DFT results

α-cristobalite SiO2(101) slab with single (Q3) silanols at a coverage of 4.9 nm⁻², surface O atom (bonded to Si, and to Ga of the adsorbate; accepting an H bond from O; 0.1 Å below the adsorbate-free surface's top heavy atom) beside reacted Ga(NEt2)3 (turned into C12H31GaN3 (with H from the slab, on O)), coverage 0.61 per nm² by r²SCAN ΔSCF on r²SCAN+rVV10 geometries (remark: its lab check passed, but had no case like this; other products may be lower) => BE(O 1s) relative to E_vac of the surface prior to adsorption (single-line experimental calibration) 536.63 eV, oxygen 1s core-electron binding energy shift (ΔCEBE) from the same level in the substrate -1.34 eV, O 1s CLS in the initial-state approximation, relative to the substrate peak -0.74 eV, final-state contribution to the O 1s core-level shift relative to the substrate peak -0.60 eV
bare Ti(0001) slab, O atom (in CHO2; bonded to C, and to 3 Ti of the surface; one of 2 alike) of reacted HCOOH (split into CHO2 (on Ti) and H (on Ti)), coverage 0.84 per nm² by PBEsol ΔSCF on r²SCAN+rVV10 geometries (remark: its lab check passed, but had no case like this; other products may be lower) => O 1s core-level binding energy (CLBE, Fermi-level reference, aligned to one measured peak) 532.34 eV
zinc-blende ZnS(110) with as many H2S as top-layer Zn, one in three dissociated to SH and H, O atom (in HO2; bonded to H and O; donating an H bond to S) of reacted O3 (split into HO2 (with H from the slab, on S) and HOS (with SH from the slab, on Zn)), coverage 0.82 per nm² by PBEsol ΔSCF on r²SCAN+rVV10 geometries (remark: its lab check passed, but had no case like this; the surface is metastable, as it has a lower form; other products may be lower; less sure, as electrons probably drifted into a level that the hole pulls down) => BE(O 1s) relative to E_vac of the surface prior to adsorption (single-line experimental calibration) 537.76 eV
OH-terminated amorphous HfO2 (6.7 OH nm⁻²), surface O atom (bonded to 3 Hf, and to B of the adsorbate; 3.6 Å below the adsorbate-free surface's top heavy atom) beside intact adsorbed BH3, coverage 0.84 per nm² by r²SCAN ΔSCF on r²SCAN+rVV10 geometries (remark: its lab check passed, but had no case like this; one small patch, and a learned potential made the glass) => BE(O 1s) relative to E_vac of the surface prior to adsorption (single-line experimental calibration) 535.83 eV, oxygen 1s core-electron binding energy shift (ΔCEBE) from the same level in the substrate 1.48 eV, O 1s CLS in the initial-state approximation, relative to the substrate peak 1.08 eV, final-state contribution to the O 1s core-level shift relative to the substrate peak 0.40 eV
Si(110):H with a single H on every topmost Si atom, O atom (in C5H3F6O2; bonded to C, and to Si of the surface; accepting an H bond from O) of reacted hexafluoroacetylacetone (enol) (turned into C5H3F6O2 (with H from the slab, on Si)), coverage 0.80 per nm² by r²SCAN ΔSCF on r²SCAN+rVV10 geometries (remark: its lab check passed, but had no case like this; other products may be lower) => BE(O 1s) relative to E_vac of the surface prior to adsorption (single-line experimental calibration) 536.87 eV
bare (010) β-Ga2O3, surface O atom (bonded to 2 Ga, and to Al of the adsorbate; level with the adsorbate-free surface's top heavy atom) beside reacted AlCl3 (split into AlCl2 (on Ga and O) and Cl (on Ga)), coverage 0.73 per nm² by r²SCAN ΔSCF on r²SCAN+rVV10 geometries (remark: its lab check passed, but had no case like this; the surface is metastable, as it has a lower form; other products may be lower) => BE(O 1s) relative to E_vac of the surface prior to adsorption (single-line experimental calibration) 537.14 eV, oxygen 1s core-electron binding energy shift (ΔCEBE) from the same level in the substrate 0.79 eV, O 1s CLS in the initial-state approximation, relative to the substrate peak 0.56 eV, final-state contribution to the O 1s core-level shift relative to the substrate peak 0.23 eV
bare anatase TiO2(101), O atom (bonded to O and 2 Ti of the surface) of adsorbed atomic O, coverage 0.86 per nm² by HSE06 ΔSCF on r²SCAN+rVV10 geometries => BE(O 1s) relative to E_vac of the surface prior to adsorption (single-line experimental calibration) 538.15 eV, oxygen 1s core-electron binding energy shift (ΔCEBE) from the same level in the substrate 2.50 eV
bare (0001) β-Si3N4, O atom (bonded to N, and to Si of the surface) of intact adsorbed N2O, coverage 0.67 per nm² by HSE06 ΔSCF on r²SCAN+rVV10 geometries (remark: its lab check passed, but had no case like this; the surface is metastable, as it has a lower form; less sure, as electrons probably drifted into a level that the hole pulls down) => BE(O 1s) relative to E_vac of the surface prior to adsorption (single-line experimental calibration) 538.77 eV
pristine NiSi(010) in the Pnma setting with b as the smallest lattice parameter, O atom (bonded to S, and to Si of the surface; one of 2 alike) of intact adsorbed SO2, coverage 0.89 per nm² by r²SCAN ΔSCF on r²SCAN+rVV10 geometries (remark: its lab check passed, but had no case like this; the thin slab distorts; the surface is metastable, as it has a lower form) => O 1s core-level binding energy (CLBE, Fermi-level reference, aligned to one measured peak) 531.63 eV
clean Cu2O(111) surface, surface O atom (bonded to 3 Cu, and to Si of the adsorbate; level with the adsorbate-free surface's top heavy atom) beside reacted SiHCl3 (split into Cl2HSi (on Cu and O) and Cl (on Cu)), coverage 0.81 per nm² by HSE06 ΔSCF on r²SCAN+rVV10 geometries (remark: its lab check passed, but had no case like this; another termination may be more stable; the surface is metastable, as it has a lower form; includes a rearrangement of the slab; other products may be lower) => BE(O 1s) relative to E_vac of the surface prior to adsorption (single-line experimental calibration) 537.39 eV, oxygen 1s core-electron binding energy shift (ΔCEBE) from the same level in the substrate 1.72 eV
bare monoclinic ZrO2(-111), surface O atom (bonded to 2 Zr, and to Si of the adsorbate; 0.1 Å above the adsorbate-free surface's top heavy atom) beside intact adsorbed Si2Cl6, coverage 0.75 per nm² by r²SCAN ΔSCF on r²SCAN+rVV10 geometries (remark: its lab check passed, but had no case like this; at best metastable, as a reacted form is lower) => BE(O 1s) relative to E_vac of the surface prior to adsorption (single-line experimental calibration) 535.59 eV, oxygen 1s core-electron binding energy shift (ΔCEBE) from the same level in the substrate 0.45 eV, O 1s CLS in the initial-state approximation, relative to the substrate peak -0.04 eV, final-state contribution to the O 1s core-level shift relative to the substrate peak 0.49 eV
bare Cu(111) slab, O atom (bonded to C, and to Cu of the surface; accepting an H bond from O) of intact adsorbed 2,2,6,6-tetramethyl-3,5-heptanedione (enol), coverage 0.67 per nm² by PBEsol ΔSCF on r²SCAN+rVV10 geometries (remark: its lab check passed, but had no case like this) => O 1s core-level binding energy (CLBE, Fermi-level reference, aligned to one measured peak) 531.36 eV